{"formula": "V_O with added H near the a-Al2O3/a-SiO2 interface", "case": "in the amorphous Al2O3, 0.6 Å away from interface 1", "xc": "HISS", "remark": "one site in one model; a lower structure may be missing; includes a wider rearrangement of the stack; not checked against measurements", "passivation energy with respect to molecular H2 for EF at midgap of amorphous Al2O3 (exothermic < 0) [eV]": -2.24}
{"formula": "clean Mo(110)", "case": "reaction MoCp2H2 → MoH(C5H5)2* + H* (MoCp2H2 = bis(cyclopentadienyl)dihydridomolybdenum) at a full inhibitor layer of bis(dimethylamino)dimethylsilane (bound by SiMe2(NMe2)2 → SiC6H17N2* + ½ H2; 2.0 per nm²), surface cell area 1.54 nm², p = 10 Pa", "xc": "transition-state theory on optB88-vdW//r2SCAN+rVV10", "remark": "not checked against measurements; from a constrained structure, not a true saddle; other bonds change too; the inhibitors move aside, over an unknown barrier; the top may be a constrained point on the way into the layer; with estimated vibrations", "log₁₀ of the net reaction rate per surface site (s⁻¹) at 150 °C, side reactions ignored": -12.1, "log₁₀ of the net reaction rate per surface site (s⁻¹) at 250 °C, side reactions ignored": -10.0, "log₁₀ of the net reaction rate per surface site (s⁻¹) at 350 °C, side reactions ignored": -8.5}
{"formula": "third intermediate in the aqueous cleavage of the Si-N bond of Si(NH2)3-N(SiH3)2 (a cluster model of silicon nitride) by water (helped by H3PO4)", "case": "3 further explicit waters, etchant at 1 mol/L, associative path; at this point: adduct", "xc": "B3LYP-D4/C-PCM", "r(Si–N_leaving) [Å]": 1.733, "d(Si–O) of the new bond [Å]": 1.634, "angle θ between the newly formed bond and the bond to the leaving group (LG) [°]": 119}
{"formula": "Ni_ad on free-standing ML h-BN", "xc": "HSE06", "remark": "not checked against measurements", "binding energy of the free neutral atom to the sheet (positive if bound) [eV]": 0.15}